Crystal; Symmetry; Case; Method; Remark; Result
wurtzite GaN; P63mc; Ta on Ga's site, charge +1, spin 1/2, about Cs symmetry, nucleus: Ga with 4 N at 1.94 to 1.98 Å, 3.28 Å from the atom with the most spin, mean of 2 alike; DD-PBE0 on HSE06 geometries; "rough, as it's sensitive to the k-mesh; the isotropic part lacks core polarization"; "isotropic hf interaction constant a of ⁶⁹Ga 36.3 MHz; ⁶⁹Ga anisotropic hyperfine parameter b (A∥ = a + 2b) 2.26 MHz"
bulk ZnO (P63mc) in which thallium occupies 6.25% of the zinc positions (impurity density 2.6×10²¹ cm⁻³); -; neutral dopants in a periodic supercell, undoped r2SCAN lattice parameters, without SOC; LAK on r2SCAN geometries; the same calculation in HSE06 missed its lab check; "m*_opt ∥ c (undoped host, rigid bands, same n) 0.567 mₑ; conductivity effective mass perpendicular to c (pristine host, rigid-band model, same electron density) 0.586 mₑ"
Sn-for-Si substitution at the (011) twin boundary of MnP-structure NiSi; -; solute coverage 1.51 atoms/nm²; DFT (PBEsol); not checked against measurements; most-stable-site segregation energy, bulk NiSi same-site reference, negative when bound -0.12 eV
Al interstitial inside the layer of free-standing monolayer 2H-WS2; -; -; r2SCAN+rVV10; "the same atoms are lower as another defect; not checked against measurements"; binding energy of the free neutral atom to the sheet (positive if bound) -1.59 eV
[Bi(C2H5O7P2)(H2O)4] (solvent: water); -; "roughly pentagonal bipyramidal, singlet, ligand bound by 1 alcohol O and 2 phosphoryl O, protonated at phosphoryl O ×2; ligand, in any protonation state: 1-hydroxyethane-1,1-diphosphonate"; ωB97M-V/SMD//B3LYP-D4 with 12 explicit outer waters; -; Σq_IAO(outer H2O) 0.00 e
an O vacancy with added 2 H near the interface of SiO2 on the polar faces of 4H-SiC; -; 2.6 Å into the amorphous SiO2 from interface 1, the Si face, (0001), of 4H-SiC against SiO2; HISS; "one site in one model; the carrier is trapped on other atoms nearby; includes a wider rearrangement of the stack; its rebonding leaves an atom further out short of a bond; not checked against measurements"; −ΔE for the capture of 2 free H atoms, with q = +1 before and after capture 5.65 eV
isolated Sn atom adsorbed at the B-type ledge of Ru(0001) (triangular microfacet geometry); -; -; DFT (PBEsol); -; energy change on moving from the terrace to the foot of the step -0.755 eV
NiAl; Pm-3m; randomly placed Ti atoms on Al sites, 11.8 per 100 lattice sites, or 24% of the Al sites, atoms at rest, averaged over directions; PBEsol + Kubo-Greenwood; -; "ρ_res 73.8 uOhm cm; residual electrical resistivity normalized by defect concentration 6.3 μΩ cm per % of sites"
In-Zn-O in the amorphous phase (In:Zn at. ratio 1:5); -; Zn atom (bonded to 4 O at 1.90 to 1.97 Å), defect-free, melt-quenched sample 6; HSE06 on r2SCAN geometries; "such values missed their lab check; a learned potential made the glass"; QCC C_Q for Zn-67 21.3 MHz
zero-bias MIM junction of FE ZrO2(001) (Pca2_1) with W(110) on both sides; -; 8 cation planes thick, bcc W strained to fit the film, abrupt single-domain model, polarization counted from cubic fluorite, with 1 O added for each outermost cation at its top interface, polarized away from the top interface; LDA on r2SCAN+rVV10 geometries; not checked against measurements; top-interface n-type SBH change from its stoichiometric value 0.30 eV
pseudomorphic Al0.25Ga0.75As on GaAs(001); -; "interstitial H (charge +1; 5.6 Å into the Al0.25Ga0.75As from the interface; nearest its centre are H at 0.0 Å, As at 1.5 Å and Ga at 1.9 Å) in a stack"; PBEsol on HSE06 geometries; "atoms' shifts narrowly missed their lab check; one small model of the interface; the alloy is an ordered stand-in"; "initial-state As 3d binding energy shift due to the defect, for a single atom 1.5 Å from the defect centre 0.70 eV; initial-state Ga 2p binding energy shift due to the defect, for a single atom 1.9 Å from the defect centre 0.69 eV; initial-state Ga 2p binding energy shift due to the defect, for a single atom 3.1 Å from the defect centre 0.27 eV; initial-state Ga 2p binding energy shift due to the defect, for a single atom 3.2 Å from the defect centre 0.28 eV; initial-state Al 2p binding energy shift due to the defect, for a single atom 3.2 Å from the defect centre 0.25 eV; defect-induced initial-state As 3d binding-energy shift averaged over 2 atoms 3.2 Å from the defect center 0.35 eV"
a-HfO2/a-SiO2 stack; -; "added F atom (bonded to 1 Si at 1.63 Å and 1 Hf at 2.34 Å with an angle of 124°; 0.1 Å into the amorphous HfO2 from the interface) at an O vacancy with added 2 F (charge 0; 0.5 Å into the amorphous HfO2 from the interface) in a stack"; hybrid DFT (HSE06); "one small model of the interface; includes a wider rearrangement of the stack"; ground-state intrinsic atomic orbital charge q_IAO of F -0.49 e
gas-phase formation of SnH3Cl and AlH2Cl from SnH2Cl2 and AlH3 via ligand exchange; -; -; ωB97X-D3(BJ); -; "entropy change of the reaction at 298 K and 1 bar 8.2 J/(mol K); ΔZPE_rxn 3.4 kJ/mol"
beta-gallium oxide; -; Zr–Zn defect pair (Zr(Ga)–Zn(Ga)), charge +1, spin 1/2, on the Ga site with 4 O at a mean 1.84 Å and the Ga site with 6 O at a mean 2.00 Å, about C1 symmetry, nucleus: Zn with 4 O at 1.90 to 1.98 Å, part of the defect, 1.98 Å from the atom with the most spin; DD-PBE0 on HSE06 geometries; -; "⁶⁷Zn electric quadrupole coupling e²qQ/h 20.9 MHz; Voronoi spin population of the atom 0.003 electrons"
alpha-alumina; -; vacancy–Ca defect pair (V(O)–Ca(Al)), charge +2, spin 1/2, about C1 symmetry, nucleus: Al with 6 O at 1.85 to 1.95 Å, 1.94 Å from the atom with the most spin; DD-PBE0 on HSE06 geometries; the isotropic part lacks core polarization; "²⁷Al Fermi contact coupling A_iso -16.5 MHz; axial part b of the aluminum-27 hyperfine interaction (A∥ = A_iso + 2b) 1.11 MHz"
Ru substituting for N in free-standing single-layer h-BN; -; -; hybrid DFT (HSE06); -; "thermodynamically stable charge state with the Fermi level at mid-gap 0.00 e; highest stable charge state 1 e; lower limit of the stable charge-state range -1 e"